HSE06 run on Au1 Ni1 Sb1 Sn1, thin (112̄0)-oriented layer, around 10 Å in thickness, indices relative to the ordered structure's axes, outermost Sn exchanged for In finished: theoretical bandgap = 0.0 eV
PBEsol run on orthorhombic Al6 Pt1 Rh5 in Cmmm, No. 65 finished: theoretical bandgap = 0.0 eV
HSE06 run on HfNb2Ge in Cmcm, (001) surface, 6.1 Å film finished: theoretical bandgap = 0.0 eV
HSE06 run on IrF3 in R-3c, (10-10) surface, 7.1 Å film finished: theoretical bandgap = 1.3 eV
LDA run on tetragonal In1 La1 Sc1 in P4/nmm, No. 129, (1 0 0) surface, 9.4 Å thick finished: theoretical bandgap = 0.0 eV
r2SCAN run on orthorhombic As2 Fe1 Rh1 in Pmn2₁, No. 31 finished: theoretical bandgap = 0.0 eV
HSE06 run on TiCu4 in I4/m finished: theoretical bandgap = 0.0 eV
HSE12s run on La9Ga4 in I4/m, (001) surface, 7.6 Å film finished: theoretical bandgap = 0.0 eV
HSE06 run on tetragonal Hf1 N5 Nb4 in I4/m, No. 87 finished: theoretical bandgap = 0.0 eV
LDA run on zinc-blende BP in F-43m, (110) surface, 19.2 Å film finished: theoretical bandgap = 0.3 eV [measured: bulk BP (zincblende, F-43m): band gap 2.1 eV (300 K)]
DD-r²SCANH run on KNa2YCl6 in R-3 finished: theoretical bandgap = 9.0 eV
HSE06 run on monoclinic As2 Be1 in P2₁/c, No. 14 finished: theoretical bandgap = 1.4 eV